We ran r²SCAN on an O atom (bonded to 3 Zn; 1.72 Å from the defect) at interstitial H (charge +1; as a hydroxyl; nearest metals Ga at 2.4 Å, Zn at 2.4 Å, Zn at 2.5 Å, Zn at 2.9 Å and Zn at 3.0 Å) in amorphous Ga-Zn-O with Ga:Zn = 1:2 (remark: not checked against measurements; a learned potential made the glass; includes a lasting rearrangement of the glass; without the cell's charged background, about 0.2 eV higher per unit of positive charge; with the core hole its sign may differ) and found that its initial-state O 1s core-level binding energy shift relative to the O average in the defect-free film is -0.17 eV and its defect-induced initial-state shift in the O 1s binding energy of the same atom is 0.51 eV.

When the ligand-exchange pathway from ZrCl4 + BBr3 to ZrBrCl3 + BBr2Cl in the gas phase is calculated with CCSD(T)//ωB97X-D3(BJ) (remark: not checked against measurements), the heat of reaction ΔH at 298 K is -10.1 kJ mol⁻¹.

We ran rev-vdW-DF2 on an ordered monolayer of the phosphonic acid C12H27O3P (R-PO(OH)2 → RPO3H* + ½ H2, R = dodecyl) on unmodified nickel (111) (grafting density 3.85 molecules/nm², 1 per simulation cell) (remark: this kind of calculation missed its lab check; such tilts were far too large) and found that its θ_tilt of the chains (vs surface normal) is 47 degrees.

We ran ωB97M-V/SMD//B3LYP-D4 on cleavage of the Si-H bond of SiH-H by NH2O⁻ in aqueous solution, at an edge of a ten-atom cage cut from bulk Si and H-terminated to mimic a (100) face (associative pathway, 3 additional explicit waters, etchant concentration 1 mol/L) (remark: this method missed its lab check; in ωB97M-V/SMD it lies below a neighboring minimum, so is no barrier from that side) and found that its Gibbs free energy of the first transition state (Si-O bond formation) relative to the separated reactants at 25 °C is 22.2 kJ mol⁻¹.

We ran r2SCAN+rVV10 on one CO2 molecule in vitreous TiSi2O6 (solute at rest in its lowest-energy site in one amorphous cell, centred 2.62 Å from the nearest atom of the solute-free host, minimum solute–host separation r(O–Ti) = 2.28 Å) (remark: a learned potential made the glass; bonds of the glass change; for the intact gas, which may also react with the glass; counted from a lower form of the glass) and found that its net Bader charge on the molecule is -0.01 e, its longest molecular bond length is 1.175 Å, its greatest distance moved by any atom of the glass is 0.69 Å and its glass strain energy is 0.20 eV.

We ran HSE06 ΔSCF on a C atom (bonded to 1 C at 1.63 Å and 3 Si at 1.91 to 1.95 Å; bonded to the added C; 3.6 Å into the 4H-SiC from the interface) at C on Si's site (charge 0; 2.3 Å into the 4H-SiC from the interface) in a stack of nitrided SiO2 on 4H-SiC(11-20) (remark: atoms' shifts narrowly missed their lab check; one small model of the interface) and found that its C 1s core-level shift relative to the mean binding energy inside defect-free 4H-SiC is 0.70 eV.

When the band of the Mo-C stretch of CH2 bonded to C and Mo (one mode per cell) at the reacting site after the step O-MoCl4* + BEt3 → O-MoEtCl3* + BEt2Cl (earlier: MoCl5 binds at O-H and loses Cl as HCl) on alpha-cristobalite SiO2 (101) surface carrying 4.9 × 10¹⁴ single silanols/cm² (cell area 1.6 nm²) is calculated with r2SCAN+rVV10 (remark: the product may have lower forms), the d_avg of the bonds involved in the stretching mode is 2.126 Å and the Cartesian interatomic force constant along the bond is 9.5 eV/Å².

We ran DD-PBE0 on HSE06 geometries on Al incorporated on the Hf sublattice paired with La incorporated on the Hf sublattice (Al(Hf)–La(Hf)) in HfZrO4 in Pc, monoclinic (polar orthorhombic phase, Hf and Zr in alternate (001) planes, charge -1, spin 1/2, about C1 symmetry, nucleus: Zr with 7 O at 2.02 to 2.28 Å, 2.28 Å from the atom with the most spin) (remark: this charge is never the stable one; the isotropic part is numerically unsure by about 3 MHz; the isotropic part lacks core polarization) and found that its isotropic hyperfine parameter a for zirconium-91 is 5.74 MHz.

We ran HSE06//r2SCAN+rVV10 on the reaction HF(g) → HF(surface, split or whole) on H-terminated Si(100)-(2×1), one H per dimer atom, with 3.4 HF per nm² adsorbed (1.18 nm² surface cell) (remark: r2SCAN+rVV10 missed its lab check on metals; a rebuilt layer, which a real surface needn't reach) and found that its average ΔE of reaction over the coverage range from 2.5 per nm² to the present coverage is -0.96 eV.

When Al incorporated on the Ga sublattice paired with Zn incorporated on the Ga sublattice (Al(Ga)–Zn(Ga)) in β-Ga2O3 (charge 0, spin 1/2, on the Ga site with 4 O at a mean 1.84 Å and the Ga site with 6 O at a mean 2.00 Å, about C1 symmetry, nucleus: Ga with 4 O at 1.83 to 1.87 Å, 3.26 Å from the atom with the most spin) is calculated with DD-PBE0 on HSE06 geometries, the nuclear quadrupole coupling constant (NQCC) of gallium-69 is 19.6 MHz and the local spin population from Voronoi analysis is -0.002 electrons.

When the gas-phase oxidative-addition pathway from Co(CH2CHCH2)(CO)2 + CH3OH to CoH(CH2CHCH2)(CH3O)(CO)2 is calculated with ωB97X-D3(BJ) (remark: a species has a lower, rearranged form; the path may end in a higher isomer of the product), the product O-H distance for the bond that was broken is 3.42 Å, the product Mayer bond order for the broken oxygen–hydrogen bond is 0.03, the d(Co–O) of the new bond in the product is 1.95 Å, the Mayer bond order of the product's new cobalt–oxygen bond is 0.70, the d(Co–H) of the new bond in the product is 1.47 Å and the Mayer bond order of the product's new cobalt–hydrogen bond is 0.81.

When 4H-SiC (P63mc) with Cd on 6.25% of the Si sites (3.0×10²¹ cm⁻³) (periodic array of neutral dopants, site beside 4 C (hexagonal), at the undoped r2SCAN lattice, site symmetry 3m, no spin-orbit coupling) is calculated with HSE06 on r2SCAN geometries (remark: not checked against measurements; another form is close in energy, and other methods may prefer it; the valence band edge is ill-defined), the calculated average energy of the next-to-lowest majority-spin dopant-induced band in the gap, from the valence band edge is 0.93 eV, the calculated lowest energy of the second-lowest majority-spin impurity band in the forbidden gap, measured from the valence-band maximum is 0.30 eV, the calculated top of the second-lowest majority-spin impurity band in the band gap, measured from the valence-band maximum is 1.31 eV, the filling fraction of the second-lowest in-gap impurity band in the majority-spin channel is 22 %, the Cd weight of the second-lowest majority-spin in-gap impurity band is 21 % and the contribution of the neighbors of Cd to the second-lowest majority-spin impurity band in the gap is 56 %.